Computed values

r2SCAN+rVV10 run on clean Co(0001) surface, surface Co atom (bonded to 9 Co, and to Si of the adsorbate; level with the adsorbate-free surface's top heavy atom; one of 2 alike) beside the adsorbed product of the step SiMe3* → SiMe2* + Me* (earlier: SiMe3(NMe2) dissociates at its bond to NMe2), at a coverage of 1.19/nm² (remark: the product may have lower forms) finished: shortest Co–Co bond length = 2.41 Å, Co-Co bond length (max) = 2.51 Å, bond length between surface Co and adsorbate Si = 2.29 Å